Computed values

According to RPBE + Boltzmann transport, Heusler Au₂ScAl (remark: the same calculation in r2SCAN missed its lab check; the phonons aren't converged; the lattice has imaginary phonons at 295 K in one or more functionals) has a phonon-limited electrical resistivity at 295 K of 33.4 micro-ohm cm and a phonon-limited electrical resistivity at 373 K of 41.8 micro-ohm cm.